Simulation summary

* AlH2(N(CH3)3) surface species on Mo(110): optB88-vdW//rev-vdW-DF2 (remark: the same calculation in rev-vdW-DF2 missed its lab check; some starts fell apart, so it may be short-lived) formation energy relative to Al(s), CH4(g), NH3(g) and H2(g) -0.47 eV
* CF3_ads on rhodium (211): rev-vdW-DF2 (remark: this method missed its lab check) formation energy referenced to gas-phase HF, CH4 and H2 1.96 eV
* CH3C(CH2)C(CH3)CHO_ads on ruthenium (10-15): RPBE//rev-vdW-DF2 (remark: the same calculation in rev-vdW-DF2 missed its lab check) formation energy referenced to gas-phase CH4, H2O and H2 5.42 eV
* substitutional F at the O site in amorphous InGaZnO4, at an O site originally bonded to Zn at 1.97 Å, Ga at 2.01 Å, In at 2.11 Å, In at 2.54 Å, Fermi level at the conduction band minimum, against ½F2 and ½O2: HSE06 (remark: a learned potential made the glass; not checked against measurements; one site in one model) energy of formation for charge state +1 -1.10 eV